When the Al–Ta complex (Al_Sn–Ta_Sn) in rutile SnO2 in #136 (charge +1, spin 1/2, about Cs symmetry, nucleus: Sn with 6 O at 2.05 to 2.10 Å, 4.64 Å from the atom with the most spin, mean of 2 alike) is calculated with r2SCAN on HSE06 geometries (remark: the isotropic part lacks core polarization), the ¹¹⁹Sn isotropic hyperfine parameter is 52.2 MHz and the anisotropic ¹¹⁹Sn hyperfine coupling constant b (A∥ = a + 2b) is -0.71 MHz.